According to r²SCAN+rVV10, C4H8Br2CdN8 (P21/c, monoclinic) has an energy separation between the two highest valence bands of 0.00 eV.